First-principles data

CaPbTi2O6 (#25); CHGNet 0.3.0 (machine-learned potential) (remark: doubtful: it relaxed to a cell whose proportions differ from the given one's by over 8%); volume: 13.7 Å^3/atom